First-principles data

lone Ti adatom on 1.5% biaxially compressed Cu(110) by transition-state theory on RPBE with r2SCAN+rVV10's prefactor (remark: not checked against measurements; the prefactor is assumed, and may be tenfold off) → exchange frequency per pathway with a surface atom at 25 °C 9e+09 s⁻¹, exchange frequency per pathway with a surface atom at 100 °C 2.8e+10 s⁻¹, exchange frequency per pathway with a surface atom at 250 °C 1e+11 s⁻¹
a single Co adatom on Al(111) with Mo in a quarter of its top layer by transition-state theory on PBEsol (remark: not checked against measurements; the adatom is metastable, as it's lower once it enters or rearranges the surface; the adatom is partly embedded, or the surface buckles under it; functionals disagree on its spin; the added element's arrangement is assumed; the prefactor is assumed, and may be tenfold off) → exchange frequency per pathway with a surface atom at 25 °C 1.3e+09 s⁻¹, exchange frequency per pathway with a surface atom at 100 °C 7.2e+09 s⁻¹, exchange frequency per pathway with a surface atom at 250 °C 5e+10 s⁻¹, exchange frequency per pathway with a surface atom at 400 °C 1.5e+11 s⁻¹